{"compound": "NdNi2Sb2", "space_group": "P4/nmm", "system": "(112) facet", "method": "r²SCAN", "remark": "on (112), next to Nd and Ni", "energy of CH4's fragments side by side in r2SCAN [eV]": 0.24}
{"compound": "ZrCo2Si2", "space_group": "I4/mmm", "system": "(001) facet", "method": "r²SCAN", "remark": "on the Zr side of (001), nearest to Zr", "energy of CH4's fragments side by side in r2SCAN [eV]": -0.14}
{"compound": "NdIrGe2", "space_group": "Immm", "system": "(001) facet", "method": "r²SCAN", "remark": "on (001), nearest to Ge and Nd", "energy of CH4's fragments side by side in r2SCAN [eV]": 0.20}
{"compound": "Ni3RhGa3Ge", "space_group": "R3", "system": "(10-11) facet", "method": "r²SCAN", "remark": "on the second side of (10−11), nearest to Ni", "energy of CH4's fragments side by side in r2SCAN [eV]": 0.84}
{"compound": "TmNi2P2", "space_group": "Pnma", "system": "(001) surface", "method": "r²SCAN", "remark": "on (001), nearest to Ni and Tm", "energy of CH4's fragments side by side in r2SCAN [eV]": 0.54}
{"compound": "NdNi2As2", "space_group": "Pnma", "system": "(201) surface", "method": "r²SCAN", "remark": "on the NdNiAs side of (201), C next to Ni, H to Nd and Ni", "energy of CH4's fragments side by side in r2SCAN [eV]": 0.51}
{"compound": "HoAgPb", "space_group": "P6_3mc", "system": "(10-12) facet", "method": "r²SCAN", "remark": "on the Ag side of (10−12), nearest to Ag and Ho", "energy of CH4's fragments side by side in r2SCAN [eV]": -0.16}
{"compound": "ThCo2P2", "space_group": "I4/mmm", "system": "(103) facet", "method": "r²SCAN", "remark": "on (103), nearest to Co", "energy of CH4's fragments side by side in r2SCAN [eV]": 1.02}
{"compound": "Lu2CuAgPb2", "space_group": "P3m1", "system": "(01-12) surface", "method": "r²SCAN", "remark": "on the Pb side of (01−12), nearest to Cu and Lu", "energy of CH4's fragments side by side in r2SCAN [eV]": -0.53}